Calculated properties

According to HSE12, GaGe$_2$P (I$\bar{4}$2d) has a calculated E$_g$ of 1.28 eV.

At the LDA level, ordered MgS$_{0.5}$Se$_{0.5}$ (P$\bar{4}$m2) ((100) biaxial strain, ε = +1.5%) shows a calculated E$_g$ of 2.42 eV.

At the HSE06+D3(BJ) level, HfSn$_4$S$_6$Se$_4$ (P3m1) ((0001) biaxial strain, ε = +0.75%) shows a calculated E$_g$ of 1.08 eV.

According to TASK, SrMgAsBr (P4/nmm) (lattice fixed to that of BaMgAsBr) has a calculated E$_g$ of 2.83 eV.

At the LAK level, Sc$_2$AsSe (R$\bar{3}$m) shows a calculated E$_g$ of 0.00 eV.

At the DD-r²SCANH level, Bi2SiO5 (Cmc21) (-2% uniaxial strain along [100]) shows a calculated E$_g$ of 4.68 eV.

According to SOGGA, Ba$_2$Ca$_2$O$_2$SeTe (P3m1) has a calculated E$_g$ of 2.03 eV.

According to HSE06, Ti$_4$ZnInN$_2$ (P$\bar{6}$m2) (uniaxial strain ∥ [1$\bar{1}$00]: -1%) has a calculated E$_g$ of 0.00 eV.

At the optPBE-vdW level, W$_3$Ru (Immm) shows a calculated E$_g$ of 0.00 eV.

According to HSE06, cubic strontium hafnate (at 10 GPa) has a calculated E$_g$ of 5.41 eV. In experiments on SrHfO3 (cubic perovskite, Pm-3m) at ambient pressure, the band gap is 6.1 eV.

According to DD-RSH-CAM, ordered MgSn$_{0.5}$Ge$_{0.5}$N$_2$ (Pmn2$_1$) has a calculated E$_g$ of 3.33 eV.

At the r2SCAN level, ordered Rb$_{0.5}$K$_{0.5}$TlAu$_2$Te$_2$ (C2/m) shows a calculated E$_g$ of 0.00 eV.

At the HSE06+D3 level, TaOI2 (C2/m) shows a calculated E$_g$ of 1.72 eV.

At the evGW0@PBEsol level, TlInCd$_2$F$_4$Cl$_2$ (I4mm) (at 4 GPa) shows a calculated E$_g$ of 3.51 eV.

At the optB88-vdW level, SrAgGa3 (I4mm) shows a calculated E$_g$ of 0.00 eV.

According to HSE06, GaAlNAs (R3m) has a calculated E$_g$ of 0.00 eV.

At the r²SCAN+D4 level, CaCl$_4$ (P$\bar{1}$) shows a calculated E$_g$ of 2.89 eV.

At the HSE06 level, HfTiCoNi (Amm2) shows a calculated E$_g$ of 0.00 eV.

At the DD-RSH-CAM level, CsRbLi2S2 (P4mm) shows a calculated E$_g$ of 4.57 eV.

According to BEEF-vdW, CsKZrF$_6$ (P312) has a calculated E$_g$ of 6.36 eV.

According to r²SCAN+SOC, CaMgLa$_2$ (Pmm2) has a calculated E$_g$ of 0.00 eV.

At the LDA level, KNaZn2Sb2 (P-3m1) shows a calculated E$_g$ of 0.71 eV.

According to HSE03+SOC, WRuIr$_2$ (Ama2) has a calculated E$_g$ of 0.00 eV.

According to r2SCAN, In$_3$Ga$_4$P$_7$ (R3m) has a calculated E$_g$ of 1.20 eV.